## La2TeSeO6F2 (P1, no. 1)
SG4 results
mean electronic dielectric constant ε∞: 3.121
directionally averaged long-wavelength refractive index: 1.767